According to r²SCAN+rVV10, Ca₂PI in R-3m has a B/G of 1.52, a longitudinal speed of sound of 4.61 km/s, a transverse sound velocity of 2.73 km/s, a Debye sound velocity v_D of 3.02 km/s, a characteristic Debye temperature Θ of 292 K and a theoretical minimum κ_L of 0.59 W m-1 K-1.
According to r2SCAN meta-GGA, CuGeSiP3 in Cm has a B/G of 1.61, a longitudinal speed of sound of 6.80 km/s, a transverse sound velocity of 3.96 km/s, a Debye sound velocity v_D of 4.40 km/s, a characteristic Debye temperature Θ of 495 K and a theoretical minimum κ_L of 1.2 W m-1 K-1.